three-step thermal ALD of CoSi with Co(CO)3(NO), SiCl4 and H2 pulses, in that order, on CoSi(100) with mixed Co–Si termination, doses: 10 Pa for 2 s then 100 Pa for 10 s then 100 Pa for 10 s, with 5 s purges; a mean-field microkinetic model on RPBE//rev-vdW-DF2 (worse than guessing on published processes) (remark: this model missed its lab check; growth from the precursor alone may be false; the model has no sink for the precursor's carbon, so any that stays limits growth; saturation is unsure, as dense layers rebuild the surface; self-limited growth, off the film's composition, with solid SiO2 favoured); net number of Co atoms deposited per unit area per cycle at 200 °C: 1.2 atoms/nm²; net number of Si atoms deposited per unit area per cycle at 200 °C: 0.00 atoms/nm²
thermal ALD of Co on Co(0001) from Co2(CO)8, then HCHO, doses: 10 Pa for 2 s then 100 Pa for 10 s, with 5 s purges; a mean-field microkinetic model on optB88-vdW//rev-vdW-DF2 (worse than guessing on published processes) (remark: this model missed its lab check; the model has no sink for the precursor's carbon, so any that stays limits growth; saturation is unsure, as dense layers rebuild the surface; no growth of Co, with solid C favoured; that may be false, as this functional puts deposition too far uphill; a gap in growth may be false, as a full layer can jam in the model); net number of Co atoms deposited per unit area per cycle at 300 °C: 0.00 atoms/nm²; net number of Co atoms deposited per unit area per cycle at 400 °C: 0.00 atoms/nm²
thermal ALD of CoSi2 on Si-terminated CoSi2(111) from Co(Me-amd)2, then SiH3Cl, doses: 10 Pa for 2 s then 100 Pa for 10 s, with 5 s purges, Me-amd: N,N'-dimethylacetamidinate; a mean-field microkinetic model on r2SCAN+rVV10//rev-vdW-DF2 (worse than guessing on published processes) (remark: this model missed its lab check; growth from the precursor alone may be false; the precursor already loosens a ligand as it lands; the model has no sink for the precursor's carbon, so any that stays limits growth; some by-products' volatility is assumed; the precursor may be bound too weakly, as this method favours another spin; saturation is unsure, as dense layers rebuild the surface; unlimited, CVD-like growth from an endless supply of gas, off the film's composition, with solid C favoured; the outcome rests on a by-product's vapour pressure, which is very unsure); net number of Co atoms deposited per unit area per cycle at 300 °C: 91 atoms/nm²; net number of Si atoms deposited per unit area per cycle at 300 °C: 12 atoms/nm²